1. tetragonal FeMn (space group No. 129): r²SCAN heat of formation 0.08 eV/atom
2. rhombohedral La$_{8}$GeSb$_{3}$Te$_{4}$ (space group No. 166): r2SCAN+rVV10 density of states at the Fermi level 0.42 per eV per atom
3. tetragonal PdV$_{2}$Ti (space group No. 131): r²SCAN second-order elastic constant C$_{11}$ 288 GPa, second-order elastic constant C$_{12}$ 94.3 GPa, second-order elastic constant C$_{13}$ 73.1 GPa, second-order elastic constant C$_{33}$ 263 GPa, second-order elastic constant C$_{44}$ 58.4 GPa, second-order elastic constant C$_{66}$ 64.1 GPa
4. hexagonal In$_{3}$PtSr$_{3}$Ge$_{2}$ (space group No. 189): r²SCAN number of 4s electrons per germanium atom in filled states 1.5, band center ε_4s − E$_{F}$ of occupied Ge states -7.92 eV, number of 4p electrons per germanium atom in filled states 3.5, band center ε_4p − E$_{F}$ of occupied Ge states -1.63 eV
5. tetragonal PtIrRh$_{6}$ (space group No. 123): r²SCAN absorption cross section per unit volume of a small sphere in water from 400 to 700 nm 6.6 μm²/μm³, absorption cross section per unit volume of a small sphere in water from 700 to 1350 nm 1.5 μm²/μm³
6. orthorhombic Ga$_{2}$La$_{3}$Si$_{3}$ (space group No. 63): r²SCAN magnetisation μ$_{0M}$ 0.030 T, spin polarisation at the Fermi level -20 %
7. Mo2(PO4)3 (space group P1): r2SCAN+U shifted to the HSE06 gap long-wavelength index of refraction 1.98, high-frequency dielectric constant 3.93, optical constant n at 589 nm 2.02, long-wavelength birefringence 0.122, birefringence at 589 nm 0.201, direct-transition absorption onset at α = 1 × 10⁴ cm⁻¹ 1.34 eV
8. ScZrCu (space group I4mm): r²SCAN absorptive part of the interband relative permittivity at 3 eV 8.9, absorptive part of the interband relative permittivity at 5 eV 7.7